DFT results

Task: estimate the HSE06 result for a defect pair of a boron vacancy and magnesium substituting for boron in BN (boron nitride) in F-43m (charge -1, spin 1/2, about C1 symmetry, nucleus: B with 4 N at 1.51 to 1.58 Å, 1.51 Å from the atom with the most spin) (remark: the ground state is unsure; in a test radical the isotropic part was over 25% off the all-electron value).
Answer: a_iso(¹¹B) -18.5 MHz and ¹¹B anisotropic hyperfine constant b (A∥ = a + 2b) 2.68 MHz